Calculated properties

| Compound | Space group | Case | Method | Highest spin magnetic moment among all atomic sites [Bohr magnetons] | experiment |
|---|---|---|---|---|---|
| VCrCs<sub>2</sub>F<sub>10</sub> | Pmc2<sub>1</sub> | - | PBE+U | 2.020 | - |
| ZnNi<sub>4</sub>Mn<sub>3</sub>O<sub>12</sub> | Im-3 | - | r²SCAN | 3.760 | - |
| Fe<sub>4</sub>MnMgO<sub>8</sub> | F-43m | - | PBE+U | 4.470 | - |
| O3-type CrNaS<sub>2</sub> | R-3m | - | B3LYP | 3.037 | ordered moment = 2.48 μB (for Cr, powder neutron diffraction) |
| CrVZnO<sub>4</sub> | Imma | - | PBE+U | 2.930 | - |
| IrRuNa<sub>4</sub>O<sub>6</sub> | C2 | - | PBE | 1.590 | - |
| InHg<sub>6</sub>Mn<sub>4</sub>Ba<sub>3</sub> | Immm | - | PBE | 3.820 | - |
| CuNa<sub>2</sub>F<sub>4</sub> | P2<sub>1</sub>/c | +2% [010] uniaxial strain | PBE+D4 | 0.761 | - |
| Nb<sub>4</sub>Ni<sub>2</sub>K<sub>2</sub>O<sub>13</sub> | C2/m | - | r²SCAN | 1.680 | - |
| NiMnLa<sub>2</sub>O<sub>6</sub> | Fm-3m | - | revPBE | 2.832 | NiMnLa2O6 (double perovskite): ordered moment = 3 μB (ceramic, for Mn, neutron diffraction) |
| LaSc2RuO6 | R3 | +6.75% shear strain between [0001] and [1-100] | PBE | 0.802 | - |
| MoHfN<sub>2</sub>F<sub>2</sub> | P-4m2 | - | TPSS | 1.764 | - |